{"formula": "Si0.5Ge0.5(100), with OH on each dimer's Si and H on its Ge, on alternate sides of the row, after replacing 3.3 OH per nm² by Cl", "case": "removal of one surface atom as SiCl(g), 1.23 nm² cell", "xc": "RPBE//r2SCAN+rVV10", "remark": "not checked against measurements; an upper bound; one random arrangement of the alloy", "lowest removal energy found among the sites, with any ligands supplied by the surface [eV]": 4.53}
{"formula": "hydroxyl-terminated MgO(111) slab with 13.1 bridging OH per nm², modified by substituting Cl for 13.1 OH per nm²", "case": "removal of one surface atom as MgCl2(g), 0.92 nm² cell", "xc": "r2SCAN+rVV10", "remark": "not checked against measurements; a rebuilt layer, which a real surface needn't reach; an upper bound", "lowest removal energy found among the sites, with any ligands supplied by the surface [eV]": 3.03}
{"formula": "AlN (10-10) surface, bare before adsorption, with 6.5 × 10¹⁴ F atoms/cm² adsorbed", "case": "removal of one surface atom as AlF3(g), 0.93 nm² cell", "xc": "RPBE//r2SCAN+rVV10", "remark": "not checked against measurements; a rebuilt layer, which a real surface needn't reach; an upper bound", "lowest removal energy found among the sites, with any ligands supplied by the surface [eV]": 5.91}
{"formula": "initially bare Si(111), with adatoms and rest atoms (2×2), after adsorbing 2.6 H per nm²", "case": "removal of one surface atom as SiH(g), 1.53 nm² cell", "xc": "rev-vdW-DF2//r2SCAN+rVV10", "remark": "not checked against measurements; a rebuilt layer, which a real surface needn't reach; an upper bound", "lowest removal energy found among the sites, with any ligands supplied by the surface [eV]": 5.05}
{"formula": "initially bare diamond(100), with symmetric dimers (2×1), after adsorbing 19.8 F per nm²", "case": "removal of one surface atom as CF4(g), 1.01 nm² cell", "xc": "r2SCAN+rVV10", "remark": "not checked against measurements; a rebuilt layer, which a real surface needn't reach; an upper bound; r2SCAN+rVV10's magnetism here may be an artefact; this coverage is unstable against its neighbours, or a lower structure was missed", "lowest removal energy found among the sites, with any ligands supplied by the surface [eV]": -0.61}
{"formula": "rearranged model of F-containing a-HfO2 with O replaced at an areal density of 0.8 nm⁻² by 2 F per O", "case": "removal of one surface atom as HfF4(g), 1.20 nm² cell", "xc": "HSE06//r2SCAN+rVV10", "remark": "not checked against measurements; an upper bound; one patch of a glass that a learned potential made", "lowest removal energy found among the sites, with any ligands supplied by the surface [eV]": 3.49}
{"formula": "pristine InP(110) after adsorption of 2.0 HF/nm²", "case": "removal of one surface atom as In(g), 1.47 nm² cell", "xc": "RPBE//r2SCAN+rVV10", "remark": "not checked against measurements; a rebuilt layer, which a real surface needn't reach; an upper bound", "lowest removal energy found among the sites, with any ligands supplied by the surface [eV]": 3.47}
{"formula": "RuAl (110) surface, bare before adsorption, with 8.0 × 10¹⁴ Cl atoms/cm² adsorbed", "case": "removal of one surface atom as AlCl3(g), 1.00 nm² cell", "xc": "r2SCAN+rVV10", "remark": "not checked against measurements; an upper bound; r2SCAN+rVV10's magnetism here may be an artefact", "lowest removal energy found among the sites, with any ligands supplied by the surface [eV]": 4.43}
{"formula": "H/Ge(100), coverage 4.7 H nm⁻², adsorbed on the clean p(2×2) buckled-dimer reconstruction", "case": "removal of one surface atom as GeH4(g), 1.28 nm² cell", "xc": "HSE06//r2SCAN+rVV10", "remark": "not checked against measurements; an upper bound", "lowest removal energy found among the sites, with any ligands supplied by the surface [eV]": 4.19}
{"formula": "initially unpassivated silver (100) surface with bromine adsorbed to an areal density of 18.1 atoms/nm²", "case": "removal of one surface atom as Ag(g), 1.33 nm² cell", "xc": "rev-vdW-DF2//r2SCAN+rVV10", "remark": "not checked against measurements; a rebuilt layer, which a real surface needn't reach; an upper bound", "lowest removal energy found among the sites, with any ligands supplied by the surface [eV]": 3.31}
{"formula": "initially unpassivated aluminum (110) surface with iodine adsorbed to an areal density of 13.3 atoms/nm²", "case": "removal of one surface atom as AlI3(g), 0.90 nm² cell", "xc": "rev-vdW-DF2//r2SCAN+rVV10", "remark": "not checked against measurements; a rebuilt layer, which a real surface needn't reach; an upper bound", "lowest removal energy found among the sites, with any ligands supplied by the surface [eV]": 0.40}
{"formula": "rearranged form of bare β-Ga2O3(010), after adsorbing 10.2 HF per nm²", "case": "removal of one surface atom as GaF3(g), 1.37 nm² cell", "xc": "HSE06//r2SCAN+rVV10", "remark": "not checked against measurements; a rebuilt layer, which a real surface needn't reach; an upper bound", "lowest removal energy found among the sites, with any ligands supplied by the surface [eV]": 4.14}
{"formula": "TiN (100) surface, bare before adsorption, with 16.8 × 10¹⁴ F atoms/cm² adsorbed", "case": "removal of one surface atom as TiF(g), 0.71 nm² cell", "xc": "r2SCAN+rVV10", "remark": "not checked against measurements; a rebuilt layer, which a real surface needn't reach; an upper bound; the slab may be too thin", "lowest removal energy found among the sites, with any ligands supplied by the surface [eV]": 7.53}
{"formula": "initially unpassivated ruthenium (0001) surface with oxygen adsorbed to an areal density of 7.9 atoms/nm²", "case": "removal of one surface atom as Ru(g), 0.76 nm² cell", "xc": "rev-vdW-DF2//r2SCAN+rVV10", "remark": "not checked against measurements; an upper bound", "lowest removal energy found among the sites, with any ligands supplied by the surface [eV]": 8.42}
{"formula": "4H-SiC(0001), with one OH on each top Si atom", "case": "removal of one surface atom as Si(g), 0.98 nm² cell", "xc": "r2SCAN+rVV10", "remark": "not checked against measurements; an upper bound; on the hexagonally stacked one of this polytype's two terraces", "lowest removal energy found among the sites, with any ligands supplied by the surface [eV]": 11.77}
{"formula": "HBr/SiO2(0001) (α-quartz, 2.8 molecules nm⁻² adsorbed on the clean siloxane-bridged surface)", "case": "removal of one surface atom as H2O(g), 1.44 nm² cell", "xc": "r2SCAN+rVV10", "remark": "not checked against measurements; a rebuilt layer, which a real surface needn't reach; an upper bound", "lowest removal energy found among the sites, with any ligands supplied by the surface [eV]": 2.57}